First-principles data

crystal  case  method  remark  result
dissociation of adsorbed C2H6 into 2 adsorbed CH3 on Ir(100)  -  rev-vdW-DF2  this method missed its lab check; only an estimate, as no saddle converged  Ea from the adsorbed reactant 1.44 eV; TS energy vs. gas-phase reactant 1.14 eV
the reaction Ru(CH3)Cp(CO)2* → Ru(CH2)Cp(CO)2* + H* on Ru(0001) precovered with 7.5 NH per nm²  1.59 nm² cell  r2SCAN+rVV10//rev-vdW-DF2  the same calculation in rev-vdW-DF2 missed its lab check on clean surfaces' barriers; the layer has a lower arrangement that the search missed  Ea from the adsorbed reactant 1.03 eV; TS energy vs. gas-phase reactant -1.74 eV; change in transition-state energy from the clean surface, with both energies relative to the gas 1.34 eV